crystal; system; functional; remark; result
amorphous SiO2 with 4.1 OH per nm²; "reaction O-H* + O-Ti(C5H5)(NMe2)2* → (O)2Ti(C5H5)(NMe2)* + HNMe2 (later ligand exchange; following O-H* + TiCp(NMe2)3 → O-Ti(C5H5)(NMe2)2* + HNMe2; the grafted Ti is bonded to one O of the surface), 1.45 nm² cell"; r²SCAN+rVV10; one patch of a glass that a learned potential made; "ZPE correction to E_a -0.08 eV; zero-point vibrational energy correction to the reaction energy with the products separated -0.01 eV"
Ge(111):H (1 H per top Ge); etch step (*Ge)Ge(OH)3 + HCl(g) → *GeH + GeCl(OH)3(g) (HCl breaking the last Ge-Ge back bond), 1.25 nm² cell; r²SCAN+rVV10; -; "ZPE correction to the activation energy from the adsorbed state -0.04 eV; transition-state ZPVE relative to that of the separated reactants 0.02 eV; ΔZPE_ads (before reaction) 0.06 eV; zero-point energy correction to the reaction energy from separated reactants to separated products 0.03 eV"